First-principles data

Calculations on AlIn2Zr [I-4m2, no. 119] with DFT (r2SCAN) yield a formation energy from the elements of -0.33 eV/atom.
With PET-OMat-S (machine-learned potential), we obtain for CdZnGe2Bi4 [I-4] a formation energy from the elements of 0.16 eV/atom.
Calculations on AuIn2Ni3 [P6/mmm, no. 191] with hybrid DFT (HSE06) (remark: doubtful: it includes the strain energy of another functional's geometry) yield a formation energy from the elements of -0.01 eV/atom.
Calculations on CdNi4Sc [F-43m, no. 216] with hybrid DFT (HSE06) yield a formation energy from the elements of -0.30 eV/atom.
Calculations on Co2Cu5Ni [I4/mmm, no. 139] with DFT (r2SCAN) yield a formation energy from the elements of 0.12 eV/atom.
Calculations on Au2HgSiTe4 [I-42m] with optB88-vdW yield a formation energy from the elements of 0.10 eV/atom.
Calculations on Ti2RhC [P63/mmc] with DFT (LDA) yield a formation energy from the elements of -0.78 eV/atom.
Calculations on AlCaGa2 [Cmcm, no. 63] with DFT (r2SCAN) yield a formation energy from the elements of -0.38 eV/atom.
Calculations on AuCoTe2 [P6_3/mmc, no. 194] with r2SCAN+rVV10 (remark: doubtful: it includes the strain energy of another functional's geometry) yield a formation energy from the elements of -0.06 eV/atom.
Calculations on Cd3Mg2O6Zn [C2, no. 5] with DFT (PBEsol) yield a formation energy from the elements of -1.55 eV/atom.
Calculations on HI2Rb [C2/c, no. 15] with DFT (LDA) yield a formation energy from the elements of -1.03 eV/atom.
With DFT (r2SCAN), we obtain for Ga2In2As2PSb [P2] a formation energy from the elements of -0.33 eV/atom.